Task: estimate the HSE06 hybrid DFT result for the (V_Si–Hᵢ) defect complex in diamond cubic silicon (charge 0, spin 1/2, about Cs symmetry, nucleus: Si with 3 Si at 2.34 Å, with the most spin) (remark: the isotropic part lacks core polarization).
Answer: eigenvalue of A(²⁹Si) closest to zero -235 MHz, ²⁹Si hyperfine parameter A2 (principal values ordered by magnitude) -235 MHz and ²⁹Si principal hyperfine coupling constant of largest magnitude -412 MHz

Q: What does HSE06 hybrid DFT give for the (C_Si–Hᵢ) defect complex in α-quartz silicon dioxide (charge 0, spin 1/2, about C1 symmetry, nucleus: Si with 4 O at 1.60 to 1.65 Å, 2.67 Å from the atom with the most spin) (remark: this charge is never the stable one; the isotropic part lacks core polarization)?
A: The eigenvalue of A(²⁹Si) closest to zero is -13.1 MHz, the ²⁹Si hyperfine parameter A2 (principal values ordered by magnitude) is -13.3 MHz and the ²⁹Si principal hyperfine coupling constant of largest magnitude is -18.9 MHz.

Q: What does HSE06 hybrid DFT give for the (N_C–V_C) defect complex in 3C-silicon carbide (F4̄3m) (3C polytype, charge 0, spin 1/2, about Cs symmetry, nucleus: Si with 4 C at 1.88 to 1.89 Å, 3.05 Å from the atom with the most spin, mean of 2 alike) (remark: the isotropic part lacks core polarization)?
A: The eigenvalue of A(²⁹Si) closest to zero is -8.05 MHz, the ²⁹Si hyperfine parameter A2 (principal values ordered by magnitude) is -8.24 MHz and the ²⁹Si principal hyperfine coupling constant of largest magnitude is -12.2 MHz.

Task: estimate the HSE06 hybrid DFT result for an As_N center in β-silicon nitride (charge -3, spin 1/2, on the N site with 3 Si at a mean 1.74 Å, about C1 symmetry, nucleus: Si with 3 N at 1.86 to 1.88 Å, 2.67 Å from the atom with the most spin) (remark: this charge is never the stable one; the isotropic part lacks core polarization).
Answer: eigenvalue of A(²⁹Si) closest to zero 11.2 MHz, ²⁹Si hyperfine parameter A2 (principal values ordered by magnitude) 50.0 MHz and ²⁹Si principal hyperfine coupling constant of largest magnitude 53.1 MHz